First-principles data

non-crystalline HfO2 with 6.7 surface OH groups per square nanometer, reaction O-H* + Hf(MeCp)2Me(OMe) → O-Hf(MeCp)2(OMe)* + CH4 (Hf(MeCp)2Me(OMe) = methoxo(methyl)bis(methylcyclopentadienyl)hafnium) at a full inhibitor layer of acetic acid (bound by AcOH + OH* → C2H3O2* + H2O; 6.7 per nm²), less one molecule per cell,, cell footprint 1.19 nm² by r2SCAN+rVV10 (remark: a spectator ligand has slipped on or left its metal; a surface atom is drawn up, over an unknown barrier; an unconfirmed saddle; one patch of a glass that a learned potential made) → Bader charge of the reacting O atom at the transition state -1.29 e, Bader charge of the reacting H atom at the transition state 0.52 e, Bader charge of the reacting Hf atom at the transition state 2.41 e, Bader charge of the reacting C atom at the transition state -0.48 e
non-crystalline InGaZnO4 with 6.9 surface OH groups per square nanometer, reaction O-H* + Ru(EtCp)2 → O-Ru(EtCp)* + EtCpH (Ru(EtCp)2 = bis(ethylcyclopentadienyl)ruthenium), cell footprint 1.16 nm² by r2SCAN+rVV10 (remark: one patch of a glass that a learned potential made; the slab has a lower form) → Bader charge of the reacting O atom at the transition state -1.27 e, Bader charge of the reacting H atom at the transition state 0.18 e, Bader charge of the reacting Ru atom at the transition state 0.78 e